Computed values

Within PBEsol, Mn2RhB2 in Cmmm is found to have a density of electronic states g(E) within roughly 0.2 eV on either side of the Fermi level of 0.787 states/eV per atom, a spin polarisation near the Fermi level of 23.30 %, a G_VRH of 138.0 GPa, a Young's modulus (Voigt–Reuss–Hill average) of 351.9 GPa, a maximum atom-resolved spin moment of 1.723 μ_B and a Voigt-Reuss-Hill Poisson ratio ν_VRH of 0.275.
Within LDA, Cd3HgSTe3 in No. 6 (at a pressure of 3 GPa) (remark: doubtful: the gap is so narrow that the bands may be crossed or inverted) is found to have a theoretical lowest direct bandgap of 0.037 eV.
Y2ZrAs3 in I4/mmm was studied in PBEsol, where its density of electronic states g(E) within roughly 0.2 eV on either side of the Fermi level equals 0.289 states/eV per atom, its G_VRH equals 61.60 GPa, its Young's modulus (Voigt–Reuss–Hill average) equals 152.4 GPa, its single-crystal elastic constant C11 equals 172.1 GPa, its single-crystal elastic constant C12 equals 91.41 GPa and its single-crystal elastic constant C13 equals 24.48 GPa.
low-pressure magnesium boron nitride ((0001) biaxial strain, ε = -1%) was studied in LDA, where its theoretical lowest direct bandgap equals 1.519 eV.
Within PBEsol, NiAu2Sn2 in No. 187 is found to have a formation enthalpy of -0.16 eV/atom.
Within r2SCAN, ZrPt2Ni in P4/mmm (remark: without LO-TO splitting) is found to have an ω_max(Γ) of 198 cm^-1.
Ti5TaAl2C4 in No. 164 was studied in PBEsol, where its lowest zone-centre optic mode frequency (negative when imaginary) equals 66.81 cm^-1, its phonon-limited in-plane resistivity ρab at 300 K equals 20.97 μΩ-cm, its c-axis resistivity due to electron-phonon scattering at 300 K equals 55.26 μΩ-cm, its electron-phonon interaction constant lambda equals 0.223 and its electron mean free path (EMFP) at 300 K equals 8.810 nm.
Within SevenNet-0 (machine-learned potential), Ba3Sc2Cu2O5S2 in I4/mmm is found to have a lowest zone-centre optic mode frequency (negative when imaginary) of 39.21 cm^-1.
Within WC, CdZnHg2Se3Te in No. 8 is found to have a mean atomic volume of 29.3 Å³ per atom.
Within PBEsol, SrCa3SiGeO8 in No. 5 is found to have a G_VRH of 40.04 GPa, a Young's modulus (Voigt–Reuss–Hill average) of 105.6 GPa, a highest Γ-point phonon frequency of the simulation cell of 879.6 cm^-1, a ΔH_mix relative to Sr4SiGeO8 (F222) and Ca4SiGeO8 (F222) of 3.486 meV/atom, a Voigt-Reuss-Hill Poisson ratio ν_VRH of 0.319 and a polycrystalline P-wave velocity of 6.347 km s⁻¹.
L10 VRh was studied in r2SCAN, where its density of electronic states g(E) within roughly 0.2 eV on either side of the Fermi level equals 1.040 states/eV per atom and its Fermi-surface average of vF equals 4.538 10⁵ m/s.
Within PBEsol, AgCNS in No. 58 ((001) in-plane biaxial strain of +1.5%, no out-of-plane cell relaxation) is found to have a lowest zone-centre optic mode frequency (negative when imaginary) of 18.83 cm^-1.
Within HSE06, AgAuCuSbS4 in No. 16 is found to have a theoretical lowest direct bandgap of 1.980 eV and a hole effective mass (harmonic mean over directions) of 0.830 m₀.
RbKSe in No. 129 was studied in HSE06, where its theoretical energy gap equals 2.74 eV.
AlB2-type niobium diboride in No. 191 was studied in PBEsol, where its mean atomic volume equals 9.1 Å³ per atom.
Within r2SCAN, GeSi5 in I-4m2 (at 1 GPa) is found to have a unit cell dimension a of 3.860 Å, a lattice constant c of 16.34 Å, a ρ of 2.906 g/cm3, a mean NN distance of 2.356 Å, a smallest first-neighbour distance of silicon of 2.350 Å and a maximum distance from Si to its first-shell neighbors of 2.382 Å.
Within HSE06, Cd2ZnTe3 in No. 156 ((0001) in-plane biaxial strain of +1%, no out-of-plane cell relaxation) is found to have a mean NN distance of 2.767 Å, a smallest first-neighbour distance of zinc of 2.672 Å and a maximum distance from Zn to its first-shell neighbors of 2.761 Å.
Within SevenNet-0 (machine-learned potential), KLiAl2Si2 in No. 99 is found to have a single-crystal elastic constant C44 of 4.38 GPa, a Voigt-Reuss-Hill Poisson ratio ν_VRH of 0.318, a polycrystalline P-wave velocity of 4.164 km s⁻¹, a polycrystalline transverse sound velocity of 2.152 km s⁻¹ and a Debye characteristic temperature from elastic data of 250.6 K.
Within r2SCAN, HfTiRu2 in No. 225 is found to have a lowest zone-centre optic mode frequency (negative when imaginary) of 178.9 cm^-1.
Sc2MnIr2Sn in P-3m1 was studied in LDA (remark: doubtful: it includes the strain energy of another functional's geometry), where its formation enthalpy equals -0.51 eV/atom.
Within HSE06, Ti4CoNi7 in P2/m (remark: doubtful: the cell and its end members may not have kept one structure) is found to have a ΔH_mix relative to TiCo2 (Fd-3m) and TiNi2 (Fd-3m) of -16.74 meV/atom.
IrAl2 in Immm was studied in PBEsol, where its mean atomic volume equals 14.0 Å³ per atom.
Within r2SCAN+D3(BJ), Bi2SnSe5 in P1 is found to have a theoretical lowest direct bandgap of 1.743 eV.
ZrTiSe2Te2 in No. 156 was studied in HSE06+D3(BJ), where its K0 equals 39 GPa.